Computed values

1. reaction Ti(CH3)2Cp2(g) + 4 SiH2I2(g) → TiSi(s) + SiI4(g) + 6 C2H4(g) + 2 SiI2(g): CCSD(T) with measured sublimation enthalpies and rev-vdW-DF2's formation energy of the solid reaction enthalpy at 298 K 3.84 eV
2. reaction 3 Cu(P(CH3)3)Cp(g) + 3/2 [Al(CH3)2Cl]2(g) → Cu3Al(s) + Al(CH3)2Cp(g) + AlCl3(g) + 2 CpH(g) + 3 P(CH3)3(g) + 2 C2H4(g) + H2(g): ωB97M(2) with measured sublimation enthalpies and rev-vdW-DF2's formation energy of the solid (remark: the same calculation in ωB97M-V missed its lab check) reaction enthalpy at 298 K 4.38 eV
3. reaction Cu(P(CH3)3)(acac)(g) + 3 Al(CH3)3(g) → CuAl2(s) + Al(acac)(CH3)2(g) + P(CH3)3(g) + 7/3 CH3CCH(g) + 35/6 H2(g), acac: acetylacetonate: CCSD(T) with measured sublimation enthalpies and rev-vdW-DF2's formation energy of the solid reaction enthalpy at 298 K 3.32 eV
4. the reaction Ni(iPr-dad)2(g) + SiCl4(g) + 8 H2(g) → NiSi(s) + 4 CH3CHCH2(g) + 2 C2H4(g) + 4 HCl(g) + 4 NH3(g), iPr-dad: 1,4-diisopropyl-1,4-diazabutadiene: ωB97M-V with measured sublimation enthalpies and rev-vdW-DF2's formation energy of the solid (remark: this method missed its lab check) reaction enthalpy at 298 K 1.44 eV
5. reaction 1/2 [RhCl(CO)2]2(g) + 1/3 NH3(g) → Rh(s) + 2 CO(g) + 1/6 N2(g) + HCl(g): ωB97M-V with measured sublimation enthalpies (remark: this method missed its lab check) reaction enthalpy at 298 K 0.76 eV
6. reaction NiCp(NO)(g) + 3/2 chd(g) → Ni(s) + 3/2 C6H6(g) + CpH(g) + 1/2 N2(g) + H2O(g), chd: 1,3-cyclohexadiene: ωB97M-V with measured sublimation enthalpies (remark: this method missed its lab check) reaction enthalpy at 298 K -4.36 eV
7. reaction ScCp2Cl(g) + 5/2 Si2Cl6(g) → ScSi(s) + 4 SiCl4(g) + 5 C2H2(g): ωB97M-V with measured sublimation enthalpies and rev-vdW-DF2's formation energy of the solid (remark: this method missed its lab check) reaction enthalpy at 298 K 10.86 eV
8. WOF4(g) + 5 SiH4(g) → WSi2(s) + 2 SiF2(g) + SiO(g) + 10 H2(g): CCSD(T) with measured sublimation enthalpies and rev-vdW-DF2's formation energy of the solid reaction enthalpy at 298 K -0.99 eV
9. reaction MoO2(acac)2(g) + 6 SiH4(g) → Mo(s) + 10/3 CH3CCH(g) + 6 SiO(g) + 37/3 H2(g), acac: acetylacetonate: ωB97M-V with measured sublimation enthalpies (remark: this method missed its lab check) reaction enthalpy at 298 K 11.29 eV
10. reaction TaCp(CO)4(g) + 2 SiH4(g) → TaSi2(s) + 5/2 C2H4(g) + 4 CO(g) + 3/2 H2(g): ωB97M-V with measured sublimation enthalpies and rev-vdW-DF2's formation energy of the solid (remark: this method missed its lab check) reaction enthalpy at 298 K 0.25 eV
11. reaction Ni(iPr-dad)2(g) + 15/2 AlI3(g) → NiAl(s) + 13/2 AlI(g) + 6 C2H2(g) + 4 HCN(g) + 16 HI(g), iPr-dad: 1,4-diisopropyl-1,4-diazabutadiene: ωB97M(2) with measured sublimation enthalpies and rev-vdW-DF2's formation energy of the solid (remark: the same calculation in ωB97M-V missed its lab check) reaction enthalpy at 298 K 43.73 eV
12. reaction 5 MoCl5(g) + 3/2 Si2Cl6(g) + 17 H2(g) → Mo5Si3(s) + 34 HCl(g): CCSD(T) with measured sublimation enthalpies and rev-vdW-DF2's formation energy of the solid reaction enthalpy at 298 K -2.05 eV
13. reaction PtF6(g) + Al(CH3)3(g) → Pt(s) + AlF3(g) + 3 CH3F(g): ωB97M(2) with measured sublimation enthalpies (remark: the same calculation in ωB97M-V missed its lab check) reaction enthalpy at 298 K -12.88 eV
14. reaction Cu(hfac)2(g) + 4 Al(CH3)2Cl(g) → CuAl(s) + 2 Al(hfac)Cl2(g) + Al(CH3)3(g) + 5 CH3(g), hfac: hexafluoroacetylacetonate: ωB97M(2) with measured sublimation enthalpies and rev-vdW-DF2's formation energy of the solid (remark: the same calculation in ωB97M-V missed its lab check) reaction enthalpy at 298 K 4.11 eV
15. reaction WF6(g) + 3 chd(g) → W(s) + 3 C6H6(g) + 6 HF(g), chd: 1,3-cyclohexadiene: ωB97M-V with measured sublimation enthalpies (remark: this method missed its lab check) reaction enthalpy at 298 K 1.07 eV
16. reaction 3 RhCl(PF3)2(g) + 11/4 Si2H6(g) → Rh3Si4(s) + 6 PF3(g) + 3/2 SiCl2(g) + 33/4 H2(g): CCSD(T) with measured sublimation enthalpies and rev-vdW-DF2's formation energy of the solid reaction enthalpy at 298 K -7.41 eV